1. rhombohedral BiLi2NaBr6 in R3, neutral Li monovacancy (V_{Li}) (site 2 of 2), 40-atom cell: r²SCAN mean radial displacement of the defect's first coordination shell (positive outward) 0.083 angstrom, maximum change in position of a host atom 0.133 angstrom
2. orthorhombic ScSrPO in Pmc21, N on the O site (N_{O}), 1 in 8: r²SCAN energy of substitution 4.88 eV
3. tetragonal GaZn2CuTe4 in I-42m: r²SCAN a-axis lattice constant 6.078 angstrom, lattice constant c 12.10 angstrom
4. orthorhombic Ga9Cu2Sc3 in Immm, neutral Cu self-interstitial (Cu_{i}), 42-atom cell: r²SCAN mean density of states in a window of roughly ±0.4 eV centred on E_F 0.309 states/eV per atom
5. orthorhombic Ir2Si in Pnma, Mn on the Si site (Mn_{Si}), 1 in 8: GGA-PBEsol energy of substitution 1.50 eV
6. orthorhombic Ga2Ca3Ge2 in Immm, (010)-oriented surface, 8.9 Å film: LDA mean density of states in a window of roughly ±0.2 eV centred on E_F 0.530 states/eV per atom
7. tetragonal Ni2RuY3 in P4/mmm, (110)-oriented surface, 9.4 Å film: GGA-PBEsol surface energy per unit area 1.39 J/m^2
8. Mg4CuGa in C2/c, neutral Ga-on-Mg antisite (12-fold site), 24-atom cell: r²SCAN mean radial displacement of the defect's first coordination shell (positive outward) -0.043 angstrom, maximum change in position of a host atom 0.179 angstrom
9. monoclinic CdCu2SiSe3Te in Cm: SOGGA E_form -0.27 eV/atom
10. triclinic V3S5 in P1, neutral S monovacancy (v_{S}) (site 6 of 10), 32-atom cell: BEEF-vdW mean density of states in a window of roughly ±0.4 eV centred on E_F 0.585 states/eV per atom, spin polarization near E_F 19.64 %, net spin magnetic moment per cell 5.638 μB, maximum atom-resolved spin moment 1.938 μB
11. tetragonal Ga2Sc4O in I4/mmm, (100)-oriented surface, 4.2 Å film: r2SCAN+D3(BJ)-ATM surface energy per unit area 1.48 J/m^2
12. tetragonal NiScC2 in P4/nmm, (100)-oriented surface, 6.7 Å film: r2SCAN+rVV10 surface energy per unit area 2.48 J/m^2
13. Ru2TaGe, film with its surfaces parallel to the (100) planes, about 8 Å thick (on the ordered crystal's own axes): LDA mean density of states in a window of roughly ±0.2 eV centred on E_F 0.876 states/eV per atom
14. Y2CN2O2 in P-3m1, (11-20) surface, 9.2 Å film: r²SCAN ionization energy 4.72 eV
15. orthorhombic Pd2Nb in Immm: HSE (remark: doubtful: it includes the strain energy of another functional's geometry) E_form -0.54 eV/atom
16. trigonal Al6CoGe2 in P31m, neutral Al-on-Ge antisite (Al_{Ge}), 27-atom cell: r²SCAN mean radial displacement of the defect's first coordination shell (positive outward) -0.026 angstrom, maximum change in position of a host atom 0.070 angstrom
17. LaIr4Ge6, (001) film, about 9 Å thick (on the ordered crystal's own axes): SG4 mean density of states in a window of roughly ±0.2 eV centred on E_F 0.413 states/eV per atom
18. orthorhombic SnInCu2 in Pmmn, (100)-oriented surface, 6.1 Å film: GGA-PBEsol surface energy per unit area 1.03 J/m^2
19. monoclinic Al6Ru5 in C2/m, neutral Al monovacancy (V_{Al}) (6-fold site), 33-atom cell: HISS mean density of states in a window of roughly ±0.4 eV centred on E_F 0.374 states/eV per atom
20. tetragonal Pd4Ti in I4/m: vdW-DF-cx mean density of states in a window of roughly ±0.2 eV centred on E_F 0.979 states/eV per atom
21. monoclinic NaO2Br in P21/c, (010)-oriented surface, 17.0 Å film: HISS E_vac − E_CBM 1.58 eV
22. tetragonal Al2Pt2Ba in P4/nmm, neutral Al-on-Pt antisite (Al_{Pt}) (5-fold site), 30-atom cell, from the pure elements: GGA-PBEsol formation enthalpy 1.95 eV
23. monoclinic CoZr2Si2 in C2/m, (010)-oriented surface, 7.7 Å film: vdW-DF3-opt2 work function 4.38 eV
24. trigonal TaSr5Sb3O15 in P3m1: MACE-MPA-0 (machine-learned potential) (remark: doubtful: the cell and its end members may not have kept one structure) mixing enthalpy with respect to P-3m1 Sr5Ta4O15 and P-3m1 Sr5Sb4O15 -2.523 meV per atom
25. monoclinic ScCdMgLiTe4 in C2: GGA-PBEsol mixing enthalpy with respect to I-42m LiCd2ScTe4 and I-42m LiMg2ScTe4 0.656 meV per atom
26. tetragonal ZnIr2V in P4/mmm: PET-OMAD-S (machine-learned potential) frequency of the lowest Γ-point optical mode (negative values denote imaginary frequencies) 86.12 cm^-1
27. cubic InLaMgSr in F-43m, neutral Mg-on-La antisite (Mg_{La}), 32-atom cell: r²SCAN mean density of states in a window of roughly ±0.4 eV centred on E_F 0.613 states/eV per atom
28. rhombohedral VTi3CN3 in R3m, O on the N site (O_{N}) (site 2 of 3), 1 in 12: GGA-PBEsol energy of substitution -1.76 eV
29. orthorhombic ZnCd3Te4 in Pmc21: GGA-PBEsol (remark: without LO-TO splitting) ω_max(Γ) 183 cm^-1
30. InPd2Y2, film with its surfaces parallel to the (100) planes, about 8 Å thick, with Pt for the outermost Pd: HSE calculated bandgap 0.00 eV
31. tetragonal AuSrP in I-4m2, (100)-oriented surface, 8.6 Å film: GGA-PBEsol mean density of states in a window of roughly ±0.2 eV centred on E_F 0.428 states/eV per atom
32. TiVO4 in Pmma, (110) surface, 7.9 Å film: vdW-DF2 mean density of states in a window of roughly ±0.2 eV centred on E_F 0.271 states/eV per atom, spin polarization near E_F 73.73 %, maximum atom-resolved spin moment 1.310 μB